Simulation summary

Compound & Space group & Case & Functional & Remark & Result \\
\hline
the reaction W(OH)F4* → WOF4* + H* on W(110) & - & - & rev-vdW-DF2 & this method puts whole depositions too far uphill & ΔE$_{r}$ (each adsorbed species calculated separately) -0.82 eV \\
a-Al$_{2}$O$_{3}$ (7.2 OH/nm²) & - & MoO2Br2 adsorbed on a full inhibitor layer of bis(dimethylamino)dimethylsilane (bound by SiMe2(NMe2)2 + H* → SiC4H12N* + C2H7N; 1.8 per nm²), less one molecule per cell,, supercell area of 1.11 nm² & HSE06-D3(BJ)//r²SCAN+rVV10 & not checked against measurements; includes a rearrangement of the surface; one patch of a glass that a learned potential made; the slab has a lower form & energy change on adsorption of the intact molecule (negative if bound) -1.74 eV \\
silicon (100) surface, 2×1 dimer reconstruction, with one hydrogen atom on each dimer atom & - & reaction Si-H* + Hf(NEtMe)4 → Si-Hf(NEtMe)3* + HNEtMe (Hf(NEtMe)4 = tetrakis(ethylmethylamido)hafnium), supercell area of 1.18 nm² & HSE06-D3(BJ)//r²SCAN+rVV10 & not checked against measurements & ΔE, separated reactants → adsorbed products -0.80 eV; ΔE$_{rxn}$ (separated reactants → separated products) -0.54 eV; desorption energy E$_{des}$ of the gas-phase product 0.26 eV \\
melt-quenched amorphous InGaZnO$_{4}$ (quench rate 3 K/ps) & - & In atom (bonded to 5 O at 2.07 to 2.21 Å), non-defective cell, melt-quench realization 7 & r2SCAN meta-GGA & such values missed their lab check, which had only other elements; a learned potential made the glass & ¹¹⁵In NQCC (C_Q) 150 MHz; asymmetry parameter of the nuclear quadrupole interaction 0.55 \\
the reaction NCH2CHN* → CH2CHN* + N* on Al/Ni-terminated NiAl(110) & - & - & rev-vdW-DF2 & - & r(C···N) of the scissile bond in the transition structure 2.24 angstrom; imaginary frequency of the transition state (magnitude, rigid slab) 303 cm-1; q$_{ads}$(TS), net Bader charge -2.59 e; ZPE correction to E$_{a}$,fwd -0.08 eV \\
interstitial N at the coincidence interface of tetragonal MoSi2(110) with bcc Ta(110) & - & one solute atom per 1.06 nm², with Ta strained 1.4% and -3.1% to fit a 3:7 surface-cell match at 24.7° rotation & RPBE & the same calculation in r2SCAN missed its lab check; an idealized interface, with no sites tried inside the Ta; the conductor would break within itself first & Rice-Wang change in work of separation per solute atom, solute on the Ta fracture surface (negative if embrittling) -0.98 eV \\
gaseous SiH3F & - & name: fluorosilane & ωB97X-D3(BJ) & - & zero-point energy correction 0.751 eV; min. harmonic vib. freq. 727 cm-1; largest harmonic wavenumber 2280 cm-1 \\
copper (Cu) & Fm$\bar{3}$m, #225 & interstitial B paired with interstitial C, 108-site cell, d(B–C) = 3.87 Å, 1 host neighbor in common, CN(B–Cu) = 6, CN(C–Cu) = 6 & r2SCAN meta-GGA & - & change in total relaxation volume on association of the two defects 0.1 Å³; maximum displacement d$_{max}$ of the host atoms 0.31 angstrom; B Bader charge -0.27 e; closest B-Cu contact 1.91 angstrom; C Bader charge -0.96 e; closest C-Cu contact 1.88 angstrom \\
gaseous Mo(OH)2⁺ & - & quartet, cation of: dihydroxomolybdenum & ωB97X-D3(BJ) & - & centre-to-ligand Mo–O distance 1.794 angstrom; O–Mo–O angle 154 ° \\
the reaction NiO(Me-amd)* → NiO* + Me-amd* on Ni(111) & - & Me-amd: N,N'-dimethylacetamidinate & rev-vdW-DF2 & - & r(Ni···N) of the scissile bond in the transition structure 2.79 angstrom; imaginary frequency of the transition state (magnitude, rigid slab) 91 cm-1; q$_{ads}$(TS), net Bader charge -1.00 e; ZPE correction to E$_{a}$,fwd 0.00 eV \\
the aqueous conversion of [Mg(NH3)(H2O)5]²⁺ (octahedral, singlet) to [Mg(NH3)(H2O)4]²⁺ (trigonal bipyramidal, singlet) & - & balanced by liquid water & LC-ωPBE-D3(BJ)/SMD//B3LYP-D4 with no outer waters & not checked against measurements & ΔG⦵ at 25 °C 13.7 kJ mol⁻¹ \\
gaseous HfF & - & name: hafnium monofluoride & ωB97M-V//ωB97X-D3(BJ) & more diffuse functions might bind the anion more; the ion is at best metastable & anion energy change on optimisation from the neutral molecule's geometry 0.00 eV \\